When ZnNi2Sc3 (space group P4/mmm, no. 123) is calculated with hybrid DFT (HSE06), the formation energy per atom is -0.47 eV per atom.